DFT results

- Cs4KMn3Br12 in Im-3m: DFT-HSE06 calculated Eg 0.00 eV
- BiSc2SbO8 in Cmmm: DFT-HSE06 calculated Eg 2.15 eV
- TiNiRh4Zn2 in P4/mmm: DFT-r2SCAN calculated Eg 0.00 eV
- Hf6NiRu5 in Immm: DFT-r2SCAN calculated Eg 0.00 eV
- half-Heusler HoNiBi: DFT-HSE06 (remark: 4f levels left out) calculated Eg 0.29 eV
- C22H26CdN4O6 in C2: DFT-HSE06 calculated Eg 5.22 eV
- LiCaRuF6 in P-31c: DFT-HSE06 calculated Eg 2.81 eV
- Ca3AgZn in P2_1/m: DFT-r2SCAN calculated Eg 0.00 eV
- KGdNiO3 in Cmcm: DFT-HSE06 calculated Eg 3.45 eV
- NaLi5F6 in C2/m: DFT-HSE06 calculated Eg 10.75 eV
- Ge3TeSe2 in P3m1: DFT-HSE06 calculated Eg 0.69 eV
- La3RhPd2InSn2 in Amm2: DFT-r2SCAN calculated Eg 0.00 eV